orthorhombic In$_{4}$Te$_{3}$ (010) covered by rock-salt ThGe (100); r²SCAN+rVV10 (remark: this method failed a lab check: work of separation); work of separation per unit area 0.58 J/m²
Cu (001)–B-terminated ScB$_{2}$ (0001) (aluminium diboride structure) interface; r²SCAN+rVV10; interface separation energy 4.24 J/m²; work of adhesion (capped at twice the metal surface energy) 4.04 J/m²; Young's contact angle 0 °; interfacial distance 1.76 Å
face-centered cubic Pd (100) covered by orthorhombic Pd$_{3}$Te$_{2}$ (010); r²SCAN+rVV10; work of separation per unit area 3.11 J/m²; d$_{min}$ (film–substrate) 2.64 Å; CPD -0.25 eV
rhombohedral MgTiO$_{3}$ (10-14) covered by polar orthorhombic ZrO$_{2}$ (110); r²SCAN+rVV10; work of separation per unit area 2.16 J/m²; d$_{min}$ (film–substrate) 1.95 Å; interface dipole -1.21 eV
orthorhombic MgTe$_{2}$O$_{5}$ (001) covered by rhombohedral GeTe (11-20); r²SCAN+rVV10; work of separation per unit area 0.24 J/m²; d$_{min}$ (film–substrate) 3.25 Å; interface dipole 0.16 eV
Im-3 IrP3(100) on Fm-3m AgBr(100); r²SCAN+rVV10; work of separation per unit area 0.68 J/m²; d$_{min}$ (film–substrate) 2.39 Å; interface dipole -0.18 eV
P-31m CaSb2O6(10-12) on P21 HfZrO4(001) [ferroelectric hafnia (100)]; r²SCAN+rVV10; work of separation per unit area 1.47 J/m²; d$_{min}$ (film–substrate) 2.04 Å; interface dipole 0.36 eV
Sn (100)–Mo-terminated MoB$_{2}$ (0001) (rhombohedral MoB$_{2}$ structure) interface; r²SCAN+rVV10; interface separation energy 3.19 J/m²; work of adhesion (capped at twice the metal surface energy) 1.19 J/m²; Young's contact angle 0 °; interfacial distance 2.29 Å
trigonal SrMg$_{2}$Sb$_{2}$ (0001) covered by hexagonal Pm (0001); r²SCAN+rVV10 (remark: this method failed a lab check: work of separation); work of separation per unit area 1.49 J/m²
cubic CdF$_{2}$ (111) covered by trigonal La$_{2}$O$_{3}$ (0001); r²SCAN+rVV10; work of separation per unit area 1.42 J/m²; d$_{min}$ (film–substrate) 2.42 Å; interface dipole -1.12 eV
C49 ZrSi$_{2}$ (010) covered by Fe2P-type Pd$_{2}$Si (11-21); r²SCAN+rVV10; work of separation per unit area 2.90 J/m²; d$_{min}$ (film–substrate) 2.42 Å; CPD 0.94 eV
P-3m1 Ti2O(0001) on R-3m YOF(0001); r²SCAN+rVV10 (remark: this method failed a lab check: work of separation); work of separation per unit area 0.98 J/m²
zinc-blende BN (110) covered by tetragonal NbO$_{2}$ (100); r²SCAN+rVV10; work of separation per unit area 1.11 J/m²; d$_{min}$ (film–substrate) 1.44 Å; interface dipole -1.98 eV
orthorhombic YCuS$_{2}$ (100) covered by tetragonal AlInP$_{2}$ (001) [zincblende (100)]; r²SCAN+rVV10; work of separation per unit area 0.63 J/m²; d$_{min}$ (film–substrate) 2.64 Å; interface dipole -0.18 eV
tetragonal AgAlSe$_{2}$ (101) covered by monoclinic AlWO$_{4}$ (20-1); r²SCAN+rVV10; work of separation per unit area 1.01 J/m²; d$_{min}$ (film–substrate) 1.83 Å; interface dipole -0.78 eV
rhombohedral KErS$_{2}$ (0001) covered by antifluorite Be$_{2}$C (111); r²SCAN+rVV10; work of separation per unit area 0.20 J/m²; d$_{min}$ (film–substrate) 3.38 Å; interface dipole 0.34 eV
monoclinic Al$_{2}$O$_{3}$ (100) covered by tetragonal AlInP$_{2}$ (001) [zincblende (100)]; r²SCAN+rVV10; work of separation per unit area 0.54 J/m²; d$_{min}$ (film–substrate) 2.35 Å; interface dipole 0.58 eV
monoclinic ZnV$_{2}$O$_{6}$ (201) covered by rhombohedral AgScO$_{2}$ (11-20); r²SCAN+rVV10; work of separation per unit area 0.77 J/m²; d$_{min}$ (film–substrate) 1.85 Å; interface dipole -1.50 eV
cubic ZrRu (110) covered by orthorhombic Cu$_{3}$Sn (100); r²SCAN+rVV10; work of separation per unit area 3.21 J/m²; d$_{min}$ (film–substrate) 2.65 Å; CPD 0.43 eV
Cmcm TaB(010) on P63/mmc Mo2GaC(10-10); r²SCAN+rVV10; work of separation per unit area 4.30 J/m²; d$_{min}$ (film–substrate) 2.20 Å; CPD 0.28 eV
Ir(111) on Ta-ended TaB2(0001) (aluminium diboride structure); r²SCAN+rVV10 (remark: this method failed its lab check); interface separation energy 6.51 J/m²; work of adhesion (capped at twice the metal surface energy) 5.81 J/m²; Young's contact angle 0 °
P-4m2 AlInP2(100) [zincblende (110)] on P63mc InN(11-20); r²SCAN+rVV10; work of separation per unit area 1.80 J/m²; d$_{min}$ (film–substrate) 1.81 Å; interface dipole 1.03 eV
tetragonal PbTiO$_{3}$ (100) covered by orthorhombic Sb$_{2}$Se$_{3}$ (100); r²SCAN+rVV10; work of separation per unit area 0.41 J/m²; d$_{min}$ (film–substrate) 2.67 Å; interface dipole -0.40 eV
cubic La$_{2}$O$_{3}$ (110) covered by cubic Fe (110); r²SCAN+rVV10 (remark: this method failed a lab check: work of separation); work of separation per unit area 1.25 J/m²